Calculated properties

HgCd₄O₅ (space group #87)
functional: r²SCAN+rVV10
net spin moment: 0.00 Bohr magnetons per atom

CaAgAs (space group P-62m)
functional: r²SCAN
net spin moment: 0.00 Bohr magnetons per atom

La₄BiTe₇ (space group #111)
functional: r²SCAN+rVV10
net spin moment: 0.00 Bohr magnetons per atom

Föppl-structure Li₂O₂
functional: PBE0
net spin moment: 0.00 Bohr magnetons per atom

TbZnSn (space group P63/mmc)
functional: r²SCAN
remark: 4f moments left out
net spin moment: 0.00 Bohr magnetons per atom

Cu2GeTeSe2 (space group Cmc21)
functional: HSEsol
net spin moment: 0.00 Bohr magnetons per atom

Ti₄SiN₃ (space group #194)
functional: r²SCAN
net spin moment: 0.00 Bohr magnetons per atom

Cu3Au-type Pt₃Pb
functional: GGA-PBEsol
net spin moment: 0.00 Bohr magnetons per atom

HfSnS₃ (space group #62)
functional: HSE06+D3
net spin moment: 0.00 Bohr magnetons per atom

Y₃Mg₅ (space group #65)
functional: r²SCAN
net spin moment: 0.00 Bohr magnetons per atom

Pa2ZnAl3 (space group P63/mmc)
functional: r²SCAN
remark: the magnetic order is undecided
net spin moment: 0.20 Bohr magnetons per atom

Ti₂InC MAX phase
functional: r²SCAN
net spin moment: 0.00 Bohr magnetons per atom

Ti₃Fe₅P₄ (space group #6)
functional: r²SCAN
net spin moment: 0.00 Bohr magnetons per atom

Nb4AlC2 (space group P63/mmc)
functional: GGA-PBEsol
net spin moment: 0.00 Bohr magnetons per atom

CuNb₂CS₂ (space group #156)
functional: r²SCAN
net spin moment: 0.00 Bohr magnetons per atom

Tl5NdS4 (space group C2/m)
functional: HSEsol
remark: 4f moments left out
net spin moment: 0.00 Bohr magnetons per atom

CsEr6CI12 (space group R-3)
functional: HSE
remark: 4f moments left out
net spin moment: 0.00 Bohr magnetons per atom

Cs₂Cu₂ZrSe₄ (space group #21)
functional: r²SCAN+rVV10
net spin moment: 0.00 Bohr magnetons per atom

YScSi (space group #139)
functional: r²SCAN
net spin moment: 0.28 Bohr magnetons per atom

Zn₂CoTa₂O₈ (space group #15)
functional: r²SCAN
remark: the magnetic order is undecided
net spin moment: 0.23 Bohr magnetons per atom

NiCu₃ (space group #65)
functional: r²SCAN
remark: the magnetic order is undecided
net spin moment: 0.08 Bohr magnetons per atom

Hf₃ZrO (space group #8)
functional: r²SCAN
net spin moment: 0.00 Bohr magnetons per atom

In₅P₃S₃ (space group #25)
functional: HSE
net spin moment: 0.00 Bohr magnetons per atom

alpha-Ga₄GeO₈ (space group #12)
functional: r²SCANh
net spin moment: 0.00 Bohr magnetons per atom